* Y3Sb2S (space group P-3m1), Ge_Sb defect, 1 in 8: HSE06 near-Fermi-level density of states (DOS, window half-width ≈ 0.4 eV) 0.216 states/eV per atom
* Pt3In (space group C2/m), Pb substituting for In, 1 in 8: PBEsol near-Fermi-level density of states (DOS, window half-width ≈ 0.4 eV) 0.646 states/eV per atom